Computed values

We ran r2SCAN+D3(BJ) on Li2O5Sc2Se2Sr3 (I4/mmm) and found that its softest optical mode frequency at q = 0 (negative if unstable) is 16.47 cm-1, its mean electronic dielectric constant ε_∞ is 4.347, its long-wavelength index of refraction (isotropic average) is 2.085 and its birefringence Δn (n_e − n_o) is 0.002. We ran PET-MAD-S 1.6 (machine-learned potential) on SSeTe4Zn6 (P3m1) and found that its formation enthalpy is -0.66 eV per atom. When CaMg2NP (P4/mmm) is calculated with r2SCAN+D3(BJ), the formation enthalpy is -1.01 eV per atom. We ran HISS on SnHfO4 (Pmmm) and found that its computed smallest direct gap is 5.086 eV.